Computed values

crystal; space group; theory; atomic volume [Å^3/atom]
C₄O₄Ra; I4₁/a; r²SCAN; 14.2
ordered RbHg₀.₅Cd₀.₅Br₃; Fm-3m; r2SCAN+rVV10; 33.2